Simulation summary

With r2SCAN+U, we obtain for orthorhombic copper(II) niobate a splitting of the conduction edge between the spins of 0.00 eV.